First-principles data

pyrrole adsorbed on bare Rh(111), coverage 1.01 per nm², intact / r2SCAN+rVV10 / shortest C(adsorbate)-Rh(surface) bond length 2.10 Å / shortest N(adsorbate)-Rh(surface) bond length 2.12 Å / largest Δr(C–N) upon adsorption 0.086 Å / largest adsorption-induced change in C-C bond length 0.056 Å / largest Δr(N–H) upon adsorption 0.012 Å